| formula | symmetry | system | method | remark | result |
|---|---|---|---|---|---|
| IrCo₁₄Ni | #123 | gallium substitutional on cobalt (Ga_Co) (site 5 of 5), 1 in 28 | r2SCAN | doubtful | net spin magnetization integrated over the cell 52.95 μB |
| Hf₃SnS₄Se₄ | #156 | antimony substitutional on sulfur (Sb_S) (site 2 of 4), 1 in 12 | rev-vdW-DF2 | doubtful | net spin magnetization integrated over the cell 0.106 μB; max. atomic spin moment m_s 0.017 μB |
| aluminium vanadate | #30 | nitrogen substitutional on oxygen (N_O) (next to 2 Al and 1 V), 1 in 16 | PBEsol | - | net spin magnetization integrated over the cell 1 μB; max. atomic spin moment m_s 0.583 μB |
| Mg₆S₅Se | #12 | phosphorus substitutional on sulfur (P_S) (site 2 of 3), 1 in 20 | PBEsol | doubtful: the moment doesn't fit the electron count, so bands are partly filled on this k-mesh | net spin magnetization integrated over the cell 0.783 μB; max. atomic spin moment m_s 0.279 μB |
| ilmenite-type CuVO₃ | #148 | titanium substitutional on copper (Ti_Cu), 1 in 8 | HSE06 | - | net spin magnetization integrated over the cell 3 μB; max. atomic spin moment m_s 0.824 μB |
| BaSrNCl | #160 | neutral barium monovacancy (V_Ba), 28-atom cell | r²SCAN+D3(BJ) | - | net spin magnetization integrated over the cell 2 μB; max. atomic spin moment m_s 0.592 μB |
| TlSnGaF₆ | #143 | silver substitutional on tin (Ag_Sn), 1 in 6 | PBEsol | - | net spin magnetization integrated over the cell 1 μB; max. atomic spin moment m_s 0.225 μB |
| La2WO6 | P21/c | Cl substituting for O (site 2 of 3), 8.33% Cl | PBEsol | - | net spin magnetization integrated over the cell 1 μB |
| β-zinc molybdate | - | bromine substitutional on oxygen (Br_O) (2-fold site), 1 in 16 | r2SCAN | doubtful: it relaxed to a cell whose proportions differ from the given one's by over 8% | net spin magnetization integrated over the cell 1 μB; max. atomic spin moment m_s 0.479 μB |
| K₄Cu₂SbBi | #38 | tin substitutional on antimony (Sn_Sb), 1 in 4 | DD-RSH-CAM | doubtful | net spin magnetization integrated over the cell 1 μB |
| Fr₄TlF₅ | #79 | oxygen substitutional on fluorine (O_F) (5-fold site), 1 in 15 | r²SCAN+rVV10 | - | net spin magnetization integrated over the cell 1 μB; max. atomic spin moment m_s 0.489 μB |
| Ca4PBr5 | C2/m | Ge substituting for P, 1 in 4 | BEEF-vdW | - | net spin magnetization integrated over the cell 1 μB; max. atomic spin moment m_s 0.258 μB |
| zircon-type scandium vanadate | - | selenium substitutional on vanadium (Se_V), 1 in 6 | MVS | doubtful: the k-mesh, or the interpolation on it, may be too coarse | net spin magnetization integrated over the cell 0.110 μB; max. atomic spin moment m_s 0.018 μB |
| CsSnFBr2 | P-1 | neutral Cs vacancy, 30-atom cell | r2SCAN | - | net spin magnetization integrated over the cell 1 μB; max. atomic spin moment m_s 0.134 μB |
| BaFeN3 | P-1 | neutral N vacancy (site 1 of 3), 30-atom cell | r2SCAN | doubtful | net spin magnetization integrated over the cell 3.003 μB; max. atomic spin moment m_s 1.971 μB |
| cuprous chromite | #63 | lead substitutional on copper (Pb_Cu), 1 in 8 | WC | doubtful | net spin magnetization integrated over the cell 0.000 μB; max. atomic spin moment m_s 2.602 μB |